With RPBE//rev-vdW-DF2, we obtain for *H2O → *OH + *H on PF3*-precovered Ir(111), 2.9 PF3* nm⁻² (in-plane cell area 1.03 nm²) (remark: any barrier to entering the layer is left out) an energy of the transition state relative to the gas-phase reactant of 0.91 eV.
Calculations on acac loss from adsorbed Ru(acac)2(CO)2, giving Ru(acac)(CO)2* and acac*, over Ru(0001) at a precoverage of 5.0 O atoms per nm² (1.59 nm² cell, acac: acetylacetonate) with r2SCAN+rVV10//rev-vdW-DF2 (remark: the same calculation in rev-vdW-DF2 missed its lab check on clean surfaces' barriers; a lower path may have been missed; any barrier to entering the layer is left out; DFT didn't follow the whole path) yield an energy of the transition state relative to the gas-phase reactant of -2.55 eV.
Calculations on the splitting of adsorbed Rh(acac)(CO)2 into Rh(CH3C(O)CHC(CH2)O)(CO)2* and H* on Rh(211) with a preadsorbed O density of 7.9 per nm² (1.78 nm² cell, acac: acetylacetonate) with rev-vdW-DF2 (remark: this method missed its lab check on clean surfaces' barriers; the layer rearranges into a higher form than its reference, and a lower one may exist) yield an energy of the transition state relative to the gas-phase reactant of -0.59 eV.
Calculations on the reaction CH3CH2I* → C2H5* + I* on Mo(110) precovered with 2.3 (Cp) per nm² (1.75 nm² cell) with rev-vdW-DF2 (remark: this method missed its lab check on clean surfaces' barriers; any barrier to entering the layer is left out) yield an energy of the transition state relative to the gas-phase reactant of -1.05 eV.